When a neutral Se vacancy (next to 3 Mg and 1 Mn) in BaMg2MnSe4 (Cmcm) (32-atom cell, from the pure elements) is calculated with PBEsol (remark: doubtful: it relaxed to a cell whose proportions differ from the given one's by over 8%), the defect formation energy is 3.25 eV.